First-principles data

r²SCAN run on SrRh5Sb3 [Cmcm, no. 63] finished: volume per atom = 20.1 A^3/atom
r²SCAN run on Pd2Zn5 [P4/mbm, no. 127] finished: palladium electric field gradient (Vzz) = -4.24 ×10²¹ V/m², palladium electric field gradient (EFG) asymmetry parameter = 0.15, absolute value of eQV_zz/h at the palladium nucleus = 67.7 MHz, highest NQR transition frequency for Pd = 20.2 MHz
r²SCAN run on HfZr3O [Pm-3m] finished: free-carrier plasma energy without interband screening = 4.62 eV, lowest plasmon energy = 8.87 eV, solar-weighted absorptance of an optically thick sample = 40 %, daylight transmission at 10 nm thickness = 15 %, mean interband ε″ (800–2500 nm) = 31
r²SCAN run on Fe2PtCu [I4/mmm, no. 139] finished: magnetisation μ0M = 1.48 T, electron spin polarisation at εF = -55 %
r²SCAN run on La2Ru2Sn2N [C2/m, no. 12], 99Ru Mössbauer spectroscopy finished: Ru Mössbauer shift δ (w.r.t. Ru metal) = -0.33 mm/s, Mössbauer quadrupole coupling of ruthenium = 0.15 mm/s, ruthenium electric field gradient (Vzz) = 1.99 ×10²¹ V/m², ruthenium electric field gradient (EFG) asymmetry parameter = 0.21
r2SCAN+U run on Fr2RbCrF6 [Fm-3m] finished: electron band mass = 4.70 m_e
r²SCAN run on Sc4MgZnAl2 [R-3m] finished: absorption cross section per unit volume of a small sphere in water from 400 to 700 nm = 17 μm²/μm³, absorption cross section per unit volume of a small sphere in water from 700 to 1350 nm = 3.8 μm²/μm³
r2SCAN+U run on LiCe2TiO6 [P21/c] finished: lithium electric field gradient (Vzz) = -0.061 ×10²¹ V/m², lithium electric field gradient (EFG) asymmetry parameter = 0.24, absolute value of eQV_zz/h at the lithium nucleus = 0.059 MHz, highest NQR transition frequency for Li = 0.030 MHz, titanium electric field gradient (Vzz) = 1.58 ×10²¹ V/m², titanium electric field gradient (EFG) asymmetry parameter = 0.96